First-principles data

According to PBEsol on r2SCAN+rVV10 geometries, a free-standing (010) film of 4 cation layers cut from polar orthorhombic (Pca21) HfO2 (polar axis c, with 2 H2O taken up on each face per 26 Å² cell) (remark: the same calculation in r2SCAN+rVV10 missed its lab check; the bare film is only metastable) has an average adsorption energy E_ads per H2O molecule, referenced to the clean slab (negative if favourable) of -1.726 eV.